{"compound": "monoclinic HfO2", "space_group": "P21/c", "system": "In on Hf's site next to Ta on Hf's site, charge +1, spin 1/2, about C1 symmetry, nucleus: O with 3 Hf at 2.04 to 2.19 Å, 2.7 Å from the atom with the most spin", "method": "r2SCAN on HSE06 geometries", "remark": "in a test radical the isotropic part was over 25% off the all-electron value", "¹⁷O A_iso [MHz]": -15.1, "¹⁷O anisotropic HFCC A_aniso (A∥ = A_iso + 2A_aniso) [MHz]": -14.1}
{"compound": "α-cristobalite SiO2(101) with 4.9 single silanols per nm²", "system": "reaction O-BCl(OH)* + H2O → O-B(OH)2* + HCl (co-reactant's ligand exchange; following O-H* + BCl3 → O-BCl2* + HCl and then O-BCl2* + H2O → O-BCl(OH)* + HCl; the grafted B is bonded to one O of the surface), 1.63 nm² cell", "method": "RPBE//r2SCAN+rVV10", "remark": "not checked against measurements", "adsorption energy E_ads of the reactant (negative = exothermic) [eV]": -0.38, "reaction energy from separated reactants to separated products [eV]": -0.37, "pre-desorption reaction energy E_rxn (vs. separated reactants) [eV]": -0.47, "volatile by-product desorption energy [eV]": 0.10}
{"compound": "amorphous ZnSnO3", "system": "reaction Sn-O + H2O → Sn-OH + H-O of one molecule with one Sn-O bond, at one 2.03 Å bond picked as typical, with the attacked Sn bonded to 6 O, and the leaving O to 1 Zn and 2 Sn at angles of 106° and 128° to the bond", "method": "r2SCAN on r2SCAN+rVV10 geometries", "remark": "the same calculation in r2SCAN+rVV10 missed its lab check on reaction energies; a learned potential made the glass; other bonds change too; the search is unsure in glasses with a metal; the molecule falls apart with no barrier; the attacked bond doesn't fully break", "energy of the product minus that of the free molecule plus the empty glass [eV]": 0.89}
{"compound": "F adatom on Pd(100)", "method": "r2SCAN+rVV10", "remark": "this method missed its lab check on barriers; the slab's magnetism may be an artefact", "E_d (hopping, easiest direction) [eV]": 0.036}